Computed values

Crystal, System, Method, Result
sapphire (Al2O3), "Mg_Al defect, charge 0, spin 1/2, about C1 symmetry, nucleus: Al with 6 O at 1.83 to 1.98 Å, 1.87 Å from the atom with the most spin", HSE06, quadrupole coupling eQVzz/h of ²⁷Al -2.41 MHz; field-gradient asymmetry η 0.41; net spin on the atom (in its Voronoi cell) -0.009 electrons; net s spin on the atom (in its PAW sphere) -0.003 electrons; net p spin on the atom (in its PAW sphere) -0.005 electrons; net d spin on the atom (in its PAW sphere) -0.002 electrons
2H-AlN, "O_N-Vac_Al pair, charge 0, spin 1, about Cs symmetry, nucleus: Al with 4 N at 1.82 to 1.92 Å, 3.14 Å from the atom with the most spin, mean of 2 alike", r2SCAN on HSE06 geometries, quadrupole coupling eQVzz/h of ²⁷Al -6.20 MHz; net spin on the atom (in its Voronoi cell) -0.003 electrons